Simulation summary

| crystal | symmetry | case | functional | remark | result |
|---|---|---|---|---|---|
| excess Mo atom in a SiC:H dielectric with 42% H | - | charge state q = 0, lowest-energy site per supercell, averaged over supercells | r2SCAN meta-GGA | not checked against measurements; the glass is a bond-switching model | solution energy (against bulk Mo) 2.58 eV; solution energy (against a free Mo atom) -3.03 eV |
| the third transition state in the aqueous cleavage of the Si-N bond of SiF3-NHSiH3 (a cluster model of silicon nitride) by water (helped by NH4⁺) | - | 3 further explicit waters, etchant at 1 mol/L, associative path; at this point: H transfer | ωB97M-V/SMD//B3LYP-D4 | - | Si-N Wiberg bond order (bond to the leaving group) 0.62; intrinsic atomic orbital charge on the central Si 1.98 e; intrinsic atomic orbital charge on the leaving N -1.08 e |
| low-density a-InGaZnO₄ (ρ = 5.24 g/cm³) | - | 11 non-hydroxyl O atoms (those within 4 Å of the defect) at interstitial H (charge +1; as a hydroxyl; nearest metals Zn at 2.6 Å, Zn at 2.6 Å, In at 2.8 Å, In at 2.9 Å and Ga at 3.2 Å) | r2SCAN meta-GGA | not checked against measurements; a learned potential made the glass; without the cell's charged background, about 0.2 eV higher per unit of positive charge | mean initial-state O 1s binding-energy shift (relative to the same atoms without the defect) 0.10 eV |
| gas-phase dissociative electron attachment e⁻ + GeH3Ph → GeH3⁻ + Ph | - | - | B2GP-PLYP-D3(BJ)//ωB97X-D3(BJ) | not checked against measurements | thermochemical threshold energy at 0 K 2.28 eV |
| perfect crystal of bcc Mo | - | 0 K tensile loading normal to (111), laterally clamped and unsheared, slip excluded by the minimal cell, tension-positive convention | DFT (PBEsol) | - | normal stress (at 32.25% strain) 45.9 GPa; normal stress (at 33% strain) 45.8 GPa; normal stress (at 36% strain) 45.5 GPa; normal stress (at 39% strain) 45.5 GPa |
| AlN (wurtzite), Ca content 16.7% and Zr content 16.7% of cation sites | - | (0001) film, in-plane biaxial strain +3%, a single quasi-random Al₃₂Ca₈Zr₈N₄₈ configuration | DFT (PBEsol) | not checked against measurements | lattice constant a 3.409 Å; lattice constant c 4.948 Å |
| oxidation of the Si–H bond in SiF₃-H by HO₂⁻ in water | - | with 3 extra water molecules treated explicitly, 1 mol L⁻¹ etchant, oxidation via a multistep mechanism | PBE0-D3(BJ)/SMD//B3LYP-D4 | this method missed its lab check | Gibbs energy of the reactant complex relative to the separated reactants (25 °C) 19.0 kJ/mol; Gibbs energy of the intermediate relative to the separated reactants (adduct, 25 °C) -58.6 kJ/mol; Gibbs energy of the second transition state relative to the separated reactants (H-O forms, Si-H breaks and O-O breaks, 25 °C) -3.4 kJ/mol; Gibbs energy of the product complex relative to the separated reactants (25 °C) -508.2 kJ/mol |
| transfer of one I atom from adsorbed cyclo[C(CH₂CH₃)(SiI)CHCHCHCH] to the surface, giving cyclo[C(CH₂CH₃)(Si)CHCHCHCH]*, on the silicon-terminated (111) facet of CoSi₂ | - | - | rev-vdW-DF2 | not checked against measurements | reaction energy (each species adsorbed separately) -0.37 eV |
| α-Al2O3 | R-3c | Si on Al's site next to a vacancy of Al, charge -2, atom: O with 1 Si at 1.76 Å and 2 Al at 1.80 to 1.81 Å, 1.8 Å from the defect | r2SCAN meta-GGA | - | Bader charge of O (ground state) -1.64 e; change in the Bader charge of O (from the perfect crystal) 0.03 e |
| aqueous-phase reaction of HF₂⁻ with the hydrogen-terminated Si10 cage that cleaves the SiF₂-Si bond at an edge site representing the (100) surface | - | with 3 extra explicit water molecules and 1 M etchant, via an associative route | ωB97M-V/SMD//B3LYP-D4 | this method missed its lab check; no saddle was found, so a constrained structure stands in for it | electronic energy of the second transition state relative to the separated reactants (Si-Si breaks) -21.8 kJ/mol |
| O⁻ formation from gaseous LuOF by electron-induced ion-pair dissociation, leaving LuF⁺ | - | - | ωB97M-V//ωB97X-D3(BJ) | not checked against measurements | thermochemical threshold energy at 0 K 10.76 eV |
| amorphous InGaZnO_x (In/Ga/Zn molar ratio 4/1/1) | - | In atom (bonded to 4 O at 2.03 to 2.08 Å), no defects, quench #1 | HSE06 on r2SCAN geometries | such values missed their lab check, which had only other elements; a learned potential made the glass | quadrupole coupling C_Q of ¹¹⁵In 133 MHz |
| Bi substituting for Al at the Σ7 (321)[-111] symmetric tilt grain boundary in fcc Al | - | one Bi atom per 0.30 nm² of boundary, pulled along its normal at 0 K with the lateral lattice held, 52-site bicrystal 4.9 Å across at its narrowest with boundaries 14 Å apart, strain counted from the clean bicrystal's length, tension positive | RPBE | not fully relaxed; a rearranged structure's, as it has already given way in part | normal stress (at 18.75% strain) 3.8 GPa; normal stress (at 19.5% strain) 4.2 GPa; normal stress (at 21% strain) 4.2 GPa |
| H_O point defect in a-HfO₂ sandwiched by Pt(111) contacts | - | d = 1.9 Å from the electrode's outermost plane, interface 1, 2 Hf + 1 Pt coordination, 9.9×10¹³ cm^-2 | HSE06 hybrid DFT | one site in one model; the defect moves or rebonds away from this site; includes a wider rearrangement of the stack; run without spin; not checked against measurements | formation energy at the electrode's Fermi level (against H2 molecules and O2 molecules) 1.39 eV |
| the gas-phase dissociative ionization e⁻ + ZrCl2(OMe) → ZrCl(OMe)⁺ + Cl + 2 e⁻ | - | - | ωB97M-V//ωB97X-D3(BJ) | not checked against measurements | thermochemical threshold energy at 0 K 11.82 eV |
| the transition state of the gas-phase ligand exchange SnCl4 + Al(CH3)3 → Sn(CH3)Cl3 + Al(CH3)2Cl | - | singlet path | ωB97X-D3(BJ) | - | Al-Cl distance (forming bond) 2.49 Å; Al-Cl Mayer bond order (forming bond) 0.35 |
| amorphous InGaZnO_x (In/Ga/Zn molar ratio 2/2/1) | - | O atom (bonded to 2 In and 1 Ga; 3.18 Å from the defect) at interstitial H (charge -1; as a hydroxyl; nearest metals Ga at 2.4 Å, Zn at 2.6 Å, Zn at 2.6 Å, In at 2.8 Å and Ga at 2.9 Å) | LAK on r2SCAN geometries | such values missed their lab check; a learned potential made the glass; it may ionize in a larger cell; metals trap two of the electrons, and in HSE06 such forms are almost never as stable as charge +1; the sign means little, as η is near 1 | quadrupole coupling C_Q of ¹⁷O -5.10 MHz |
| the gas-phase reaction ZrH3 → ZrH2 + H | - | - | ωB97M-V//PBE0-D3(BJ) | not checked against measurements; a ground state's spin is unsure | bond dissociation enthalpy at 298 K 307.3 kJ/mol; Gibbs energy of reaction at 298 K and 1 bar 275 kJ/mol; Gibbs energy of reaction at 500 K and 1 bar 253 kJ/mol; Gibbs energy of reaction at 700 K and 1 bar 231 kJ/mol |
| dissociation of adsorbed SiC into adsorbed C and Si atoms on the Al/Rh-terminated RhAl(110) surface | - | - | harmonic transition-state theory on rev-vdW-DF2 | this method missed its lab check on barriers; the saddle has no imaginary mode on a rigid slab | log10 of the forward rate constant in s⁻¹ (200 °C) 4.8; log10 of the forward rate constant in s⁻¹ (300 °C) 6.2; log10 of the forward rate constant in s⁻¹ (400 °C) 7.2; log10 of the backward rate constant in s⁻¹ (300 °C, per site at unit coverages) 9.1 |
| bare (100) surface of TiN | - | ordered monolayer of the carboxylic acid C3H6O2 (R-COOH → RCOO* + ½ H2, R = ethyl) | rev-vdW-DF2 | not checked against measurements; a small difference, which magnifies errors | reaction energy per added molecule (on going from 3.20 to 3.74 per nm², negative if favourable) -2.5 eV; reaction energy per added molecule (on going from 3.74 to 4.48 per nm², negative if favourable) -2.5 eV |
| the reaction Ta(CH3C(CH2)CH3)Cl4* → TaCl4* + CH3C(CH2)CH3* on Al-terminated Al3Ta(110) | - | - | harmonic transition-state theory on rev-vdW-DF2 | this method missed its lab check on barriers | log10 of the forward rate constant in s⁻¹ (200 °C) 8.8; log10 of the forward rate constant in s⁻¹ (300 °C) 9.4; log10 of the forward rate constant in s⁻¹ (400 °C) 9.9 |
| solution equilibrium C₂H₄O₂ ⇄ C₂H₃O₂⁻ + H⁺ (solvent: water) | - | ligand, in any protonation state: acetate | ωB97M-V/C-PCM//B3LYP-D4 with no outer waters and a literature proton hydration energy | the same calculation in ωB97M-V/SMD missed its lab check | pKa at 25 °C 9.4 |
| reaction Ru(cod)(CO)3* + O* → Ru(cod)(CO)2* + CO2* on Ru(0001) | - | cod: 1,5-cyclooctadiene | rev-vdW-DF2 | this method missed its lab check; a ligand is bound by another atom than usual; only an estimate, as no saddle converged | activation barrier from the separately adsorbed reactants 1.92 eV |
| 2L PtSe₂ with antiparallel AbC-AcB stacking order | - | under +4% biaxial strain, stacking listed bottom to top, anions in uppercase | rev-vdW-DF2 | not checked against measurements | electrostatic potential step (vacuum above minus below) 79.0 mV; interlayer shear mode of rigid layers 18.5 cm-1; interlayer breathing mode of rigid layers 30.9 cm-1; mean electrostatic potential at the upper layer's atoms minus the lower's 64.1 mV |
| gas-phase reaction P(NiPr2)3 → PH(NiPr2)2 + iPrN=CMe2 | - | - | ωB97M-V//PBE0-D3(BJ) | not checked against measurements | activation enthalpy at 298 K (one step) 330.6 kJ/mol; Gibbs energy of activation at 298 K and 1 bar (one step) 325 kJ/mol; Gibbs energy of activation at 500 K and 1 bar (one step) 322 kJ/mol; Gibbs energy of activation at 700 K and 1 bar (one step) 319 kJ/mol |
| diamond-structure Ge (Fd-3m) in which Sb replaces 0.781% of the atoms (N_Sb = 3.4×10²⁰ cm⁻³) | - | periodic dopants in charge state q = 0, undoped lattice parameters from r2SCAN, w/o SOC, CB edge taken as Ec(L) | TASK on r2SCAN geometries | not checked against measurements; the sampled k-points may miss some valleys | Fermi level above the conduction band edge 0.274 eV |
| MgO in the rock-salt structure with Be occupying 4 of the 16 Mg sites in the cell | - | one quasirandom P1 structure, (111) film strained to match the VN lattice in plane | r2SCAN+rVV10 | not checked against measurements; for one orientation of the dopants | share of O in the valence band edge 0.97; share of O in the conduction band edge 0.50; share of Mg in the conduction band edge 0.31; share of Be in the conduction band edge 0.19 |
| gas-phase dissociative electron attachment e⁻ + RhMe(CO)4 → Rh(CO)4⁻ + CH3 | - | - | PBE0-D3(BJ)//ωB97X-D3(BJ) | not checked against measurements | thermochemical threshold energy at 0 K -0.79 eV |
| aqueous cleavage of the Si-O bond of SiF2-O in the ring SiF2O(SiH2O)2 (a cluster model of strained SiO2) by F⁻ | - | with 3 extra explicit water molecules and 1 M etchant, via an associative route | PBE0-D3(BJ)/SMD//B3LYP-D4 | this method missed its lab check | Gibbs energy barrier at 25 °C (largest rise from the reactants or any minimum reached first) 33.2 kJ/mol; log10 of the Eyring rate per bond in s⁻¹ (25 °C, 1 mol/L of etchant) 7.0 |
| surface reaction CHOH(a) → CH(a) + OH(a) on NiSi(010) terminated by both Ni and Si atoms (cell with b < a < c) | - | - | optB88-vdW//rev-vdW-DF2 | not checked against measurements | reaction energy (each species adsorbed separately) -1.38 eV |
| a-In-Ga-O (cation ratio In:Ga = 3:1) | - | In atom (bonded to 5 O; 2.63 Å from the defect) at an O vacancy (charge +2; the missing O was bonded to 3 In; nearest metals In at 2.3 Å, In at 2.5 Å, In at 2.6 Å, In at 2.6 Å and Ga at 3.5 Å) | HSE06 on r2SCAN geometries | such values missed their lab check, which had only other elements; a learned potential made the glass | quadrupole coupling C_Q of ¹¹⁵In 298 MHz |
| CoH(tmeda)Cl adsorbed on Al/Co-terminated CoAl(110) | - | tmeda: tetramethylethylenediamine | optB88-vdW//rev-vdW-DF2 | the same calculation in rev-vdW-DF2 missed its lab check; the program warned about an electronic state; some starts fell apart, so it may be short-lived | formation energy (against Co(s), CH4(g), NH3(g), HCl(g) and H2(g)) 2.73 eV |